Formula  Space group  Method  Remark  Result
monoclinic Bi2O3  -  DD-r2SCANH with spin-orbit coupling  -  smallest vertical gap relative to the band gap Eg, both from DD-r2SCANH 0.16 eV
orthorhombic SrV4Si2  Cmmm, No. 65  r2SCAN  the magnetic order is undecided  magnetic moment 0.00 Bohr magnetons per atom
tetragonal Li2Sc2TiGa2H4  I4/mmm, No. 139  r2SCAN  -  magnetic moment 0.00 Bohr magnetons per atom
monoclinic CoAgSnGe2  P2/c, No. 13  r2SCAN  -  E_form 0.09 eV/atom